Simulation summary

Q: What does r2SCAN+rVV10 give for the etch step SF6(g) → 2 F (each on 1 Ti) + SF4 (on 1 Ti), where the SF4 is held only through its F, with no bond from its S to the surface (SF6 breaking its S-F bond) on TiO2 termination of the clean tetragonal SrTiO3(001) surface (1.21 nm² cell)?
A: The interatomic F-S distance in the activated complex (bond cleaved by the reaction) is 1.89 Å and the ω_imag at the TS, lower bound on its absolute value is 452 cm⁻¹.